DFT results

We ran r2SCAN on Hf2Nb5Tc (space group P4/mmm) and found that its theoretical density is 10.41 g/cm³, its atomisation energy per atom is 6.51 eV/atom and its total DOS at the Fermi energy is 1.158 per eV per atom. When CsCl-type VTc is calculated with PBEsol, the theoretical density is 9.26 g/cm³ and the total DOS at the Fermi energy is 0.35 per eV per atom. We ran r2SCAN on Hf5B2CTe2 (space group R-3m) and found that its theoretical density is 11.35 g/cm³, its formation energy ΔEcp relative to the most competing phases is 89 meV/atom, its atomisation energy per atom is 6.46 eV/atom and its total DOS at the Fermi energy is 0.38 per eV per atom. When AcVO4 (actinium vanadium oxide) (space group P21/c) is calculated with r2SCAN+U, the theoretical density is 6.34 g/cm³ and the formation energy ΔEcp relative to the most competing phases is -266 meV/atom. We ran r2SCAN on MgTi5B4N4 (space group R-3m) and found that its theoretical density is 4.68 g/cm³, its formation energy ΔEcp relative to the most competing phases is 75 meV/atom, its atomisation energy per atom is 6.35 eV/atom and its total DOS at the Fermi energy is 0.32 per eV per atom. We ran r2SCAN on Al2SiSeS4 (space group Imm2) and found that its theoretical density is 2.63 g/cm³, its formation energy ΔEcp relative to the most competing phases is 35 meV/atom and its atomisation energy per atom is 4.26 eV/atom. We ran r2SCAN on Cs6TlGaSb4 (space group P-1) and found that its theoretical density is 4.24 g/cm³, its formation energy ΔEcp relative to the most competing phases is 27 meV/atom and its atomisation energy per atom is 2.13 eV/atom. When intermetallic BaAg8 (space group Imm2) is calculated with r2SCAN, the theoretical density is 8.17 g/cm³, the formation energy ΔEcp relative to the most competing phases is 53 meV/atom, the atomisation energy per atom is 2.84 eV/atom and the total DOS at the Fermi energy is 0.30 per eV per atom. We ran r2SCAN+rVV10 on Tl2SeO3 (space group P-3) and found that its theoretical density is 7.43 g/cm³ and its atomisation energy per atom is 3.56 eV/atom. We ran r2SCAN+rVV10 on RbBiO3 (rubidium bismuth oxide) (space group Pm-3m) and found that its theoretical density is 7.52 g/cm³, its formation energy ΔEcp relative to the most competing phases is 59 meV/atom, its atomisation energy per atom is 3.64 eV/atom and its total DOS at the Fermi energy is 0.43 per eV per atom. When orthorhombic PdS2 (space group Pbca) is calculated with r2SCAN+rVV10, the theoretical density is 4.95 g/cm³, the formation energy ΔEcp relative to the most competing phases is -30 meV/atom and the atomisation energy per atom is 3.88 eV/atom. When it is measured, the density is 4.71 g/cm³ (orthorhombic). When NaNbSiO5 (space group P21/c) is calculated with r2SCAN, the theoretical density is 3.80 g/cm³, the formation energy ΔEcp relative to the most competing phases is -13 meV/atom and the atomisation energy per atom is 6.16 eV/atom. We ran r2SCAN on Zn2GaAs5 (zinc gallium arsenide) (space group I-42m) (without spin polarization) and found that its theoretical density is 5.27 g/cm³, its atomisation energy per atom is 2.71 eV/atom and its total DOS at the Fermi energy is 0.036 per eV per atom. We ran r2SCAN on Al2HfTi5N9H2 (space group P3m1) and found that its theoretical density is 5.35 g/cm³, its formation energy ΔEcp relative to the most competing phases is 58 meV/atom, its atomisation energy per atom is 6.05 eV/atom and its total DOS at the Fermi energy is 0.24 per eV per atom. When V4CP3 (space group P63/mmc) is calculated with r2SCAN, the theoretical density is 5.30 g/cm³, the formation energy ΔEcp relative to the most competing phases is 2 meV/atom, the atomisation energy per atom is 5.41 eV/atom and the total DOS at the Fermi energy is 0.40 per eV per atom. We ran r2SCAN on NiTaN2 (nickel tantalum nitride) (space group C2/m) and found that its theoretical density is 9.10 g/cm³, its formation energy ΔEcp relative to the most competing phases is 206 meV/atom, its atomisation energy per atom is 6.19 eV/atom and its total DOS at the Fermi energy is 0.03 per eV per atom. We ran r2SCAN on Ti3NbN4 (titanium niobium nitride) (space group Pm-3m) and found that its theoretical density is 6.18 g/cm³, its formation energy ΔEcp relative to the most competing phases is 61 meV/atom, its atomisation energy per atom is 6.68 eV/atom and its total DOS at the Fermi energy is 0.43 per eV per atom. When Al2Si5C5N2 (space group R3m) is calculated with r2SCAN, the theoretical density is 3.23 g/cm³, the formation energy ΔEcp relative to the most competing phases is 33 meV/atom and the atomisation energy per atom is 6.23 eV/atom. When RaBa2Cu2O5 (radium barium copper oxide) (space group Cmcm) is calculated with r2SCAN+U, the theoretical density is 6.78 g/cm³ and the formation energy ΔEcp relative to the most competing phases is 9 meV/atom. When Hf2BTe MAX phase is calculated with r2SCAN, the theoretical density is 11.03 g/cm³, the atomisation energy per atom is 6.19 eV/atom and the total DOS at the Fermi energy is 0.471 per eV per atom. We ran r2SCAN on intermetallic ScTc (space group Pm-3m) and found that its theoretical density is 7.02 g/cm³, its formation energy ΔEcp relative to the most competing phases is 249 meV/atom and its total DOS at the Fermi energy is 1.33 per eV per atom. We ran r2SCAN on MgPd4Au3 (space group I4/mmm) and found that its theoretical density is 13.49 g/cm³, its formation energy ΔEcp relative to the most competing phases is 11 meV/atom, its atomisation energy per atom is 3.87 eV/atom and its total DOS at the Fermi energy is 0.38 per eV per atom. When NbO2 (niobium oxide) (space group C2/m) is calculated with r2SCAN, the theoretical density is 5.11 g/cm³, the formation energy ΔEcp relative to the most competing phases is 47 meV/atom, the atomisation energy per atom is 6.78 eV/atom and the total DOS at the Fermi energy is 0.14 per eV per atom. As measured, NbO2 (tetragonal, I41/a) has a density of 5.9 g/cm³ (theoretical density) and a cohesive energy of 6.9272 eV per atom (0 K). We ran r2SCAN+rVV10 on Cs2LiNi3RhTe6 (space group R-3m) and found that its theoretical density is 6.12 g/cm³ and its atomisation energy per atom is 3.55 eV/atom. We ran r2SCAN on Cs4Mg3Br4Cl6 (space group Cmce) and found that its theoretical density is 3.39 g/cm³, its formation energy ΔEcp relative to the most competing phases is 9 meV/atom and its atomisation energy per atom is 3.36 eV/atom. When Fe3Co9Si4 (iron cobalt silicide) (space group I4/mmm) is calculated with r2SCAN, the theoretical density is 7.77 g/cm³, the formation energy ΔEcp relative to the most competing phases is -7 meV/atom, the atomisation energy per atom is 5.08 eV/atom and the total DOS at the Fermi energy is 0.17 per eV per atom. When Mg2GeO4 (space group I-42d) is calculated with r2SCAN, the theoretical density is 3.63 g/cm³, the formation energy ΔEcp relative to the most competing phases is 74 meV/atom and the atomisation energy per atom is 5.16 eV/atom. Measurements on Mg2GeO4 (orthorhombic, Pnma) find a density of 4.02 g/cm³. We ran r2SCAN on SrHfZr2N4 (strontium hafnium zirconium nitride) (space group R3m) and found that its theoretical density is 8.01 g/cm³, its formation energy ΔEcp relative to the most competing phases is 15 meV/atom, its atomisation energy per atom is 6.61 eV/atom and its total DOS at the Fermi energy is 0.21 per eV per atom. We ran r2SCAN on CaAgBiTe3 (space group P3m1) and found that its theoretical density is 6.51 g/cm³, its formation energy ΔEcp relative to the most competing phases is 62 meV/atom and its atomisation energy per atom is 3.06 eV/atom. We ran r2SCAN+rVV10 on K2HfReO6 (potassium hafnium rhenium oxide) (space group P-6m2) and found that its theoretical density is 6.38 g/cm³, its formation energy ΔEcp relative to the most competing phases is 156 meV/atom and its atomisation energy per atom is 5.77 eV/atom. When MoON (space group P21/m) is calculated with r2SCAN, the theoretical density is 5.55 g/cm³, the atomisation energy per atom is 5.38 eV/atom and the total DOS at the Fermi energy is 0.396 per eV per atom. When intermetallic Ti3Nb2Al (space group Cmmm) is calculated with r2SCAN, the theoretical density is 5.74 g/cm³, the atomisation energy per atom is 5.21 eV/atom and the total DOS at the Fermi energy is 0.909 per eV per atom.